DFT results

formula, space group, system, functional, result
Ag2AlGaSe4, "I-4, No. 82", "aluminum vacancy defect, in the growth that favours it most", r²SCAN+rVV10 with HSE06 band edges, "formation energy (charge -3, Fermi level at VBM) 5.01 eV"
weberite-type Ag2F7GaNi, -, "(001) surface plane, terminated by 4 F, with Ag2Ga2 beneath and, on the other side, F-terminated, with 2 F beneath", r²SCAN+U, average surface energy of the two slab faces 0.71 J m⁻²; position of filled surface states above the valence band edge 1.19 eV; mean direction-averaged surface stress (tensile positive) 0.4 N/m